Crystal  Functional  Remark  Reaction enthalpy at 298 K [eV]
the reaction WOCl4(g) + 1/2 CH3CH(CH3)OH(g) → W(s) + 3/2 CO(g) + 4 HCl(g)  ωB97M-V with measured sublimation enthalpies  this method missed its lab check  2.42
reaction of RhF6(g) with 2 (CH3)2NNH2(g) to give Rh(s), 2 CH3NCH2(g), N2(g) and 6 HF(g)  CCSD(T) with measured sublimation enthalpies  -  -10.76
reaction Ru(CH3)Cp(CO)2(g) + 8 CH3CH(CH3)OH(g) → Ru(s) + 8 CH3C(CH3)O(g) + 2 CO(g) + 6 CH4(g)  CCSD(T) with measured sublimation enthalpies  -  0.03